Within PET-MAD-S 1.6 (machine-learned potential), Sb2SO6 (space group C2/c) (-0.75% (010) biaxial strain) is found to have a strain energy of 0.264 meV atom⁻¹ and an average in-plane stress (tensile positive) of -0.398 GPa.

Within SOGGA, B2AsSb (space group R3m) ([1-100] axis strained uniaxially by +1.5%) is found to have a strain energy of 2.594 meV atom⁻¹ and a σ (uniaxial, tension positive) of 3.560 GPa.